First-principles data

According to PET-OMat-S (machine-learned potential), SrLi2Ga [R-3m] has a formation energy of -0.19 eV per atom.
According to PET-MAD-S 1.6 (machine-learned potential), In2AlAs3 [P3m1, #156] has a formation energy of -0.44 eV per atom.
According to SevenNet-l3i5+D3(BJ) (machine-learned potential), ordered HfSn0.5Ge0.5O4 [Immm, #71] has a formation energy of -2.63 eV per atom.
At the DFT-PBE level, Pb3Zr2TiO9 [Amm2] shows a formation energy of -2.41 eV per atom.
At the DFT-PBEsol level, ordered Ta0.5Nb0.5N [P-6, #174] shows a formation energy of -1.38 eV per atom.
At the PW91 level, BiNbO4 [Cmmm, #65] (remark: doubtful: it includes the strain energy of another functional's geometry) shows a formation energy of -2.02 eV per atom.
At the RPBE+D3 level, ordered Cd0.5Zn0.5SiO3 [R3, #146] shows a formation energy of -2.04 eV per atom.
At the PBE+D3(BJ) level, In4GaSb5 [R3m] (remark: doubtful: it includes the strain energy of another functional's geometry) shows a formation energy of -0.04 eV per atom.
According to DFT (LDA), Re2MoO9 [I4/mmm, #139] (I4/mmm ordered phase, 67% dissimilar pairs) has a formation energy of -2.22 eV per atom.
At the MACE-MPA-0 (machine-learned potential) level, CoAl3 [P4/mmm, #123] shows a formation energy of -0.27 eV per atom. In the lab, CoAl3 (phase not stated) shows a formation enthalpy of -0.395 eV/atom (298 K).
At the DFT-PBEsol level, Ba2SrHf3O9 [P4/mmm, #123] shows a formation energy of -3.51 eV per atom.
According to PBE+U, BaMnFeO4 [Cmc2_1, #36] has a formation energy of -2.19 eV per atom.
According to PET-OMat-S (machine-learned potential), zinc-blende Si0.5Sn0.5 has a formation energy of 0.15 eV per atom.
At the PBE+D3(BJ) level, Sn3ZnO4 [P4mm, #99] shows a formation energy of -1.26 eV per atom.
At the AM05 level, RuTa3O8 [R-3, #148] (remark: doubtful: it includes the strain energy of another functional's geometry) shows a formation energy of -2.10 eV per atom.
At the DFT-PBE level, Eu3CdO4 [Pm-3m, #221] shows a formation energy of -2.36 eV per atom.
At the PBE+U level, Pt3V4O13 [R3m, #160] shows a formation energy of -1.52 eV per atom.
According to DFT-r2SCAN, Sc2Nb2AuAg [P1, #1] (P1 ordering) (remark: doubtful: it includes the strain energy of another functional's geometry) has a formation energy of -0.12 eV per atom.
According to RPBE, ordered Pt2Ge0.5Si0.5 [P-6m2, #187] (remark: doubtful: it includes the strain energy of another functional's geometry) has a formation energy of -0.31 eV per atom.
According to PBE+U, Co2S3O8 [C2/c, #15] has a formation energy of -1.50 eV per atom.
At the DFT-r2SCAN level, ZnSnSi2O7 [C2, #5] shows a formation energy of -2.43 eV per atom.
According to DFT-r2SCAN, W3HfS4Se4 [P-6m2] (remark: doubtful: it includes the strain energy of another functional's geometry) has a formation energy of -0.88 eV per atom.
At the MACE-MPA-0 (machine-learned potential) level, Li6MnCl8 [Fm-3m, #225] shows a formation energy of -1.78 eV per atom.
According to DFT-PBE, LaYFe2O6 [P4/mmm, #123] has a formation energy of -2.28 eV per atom.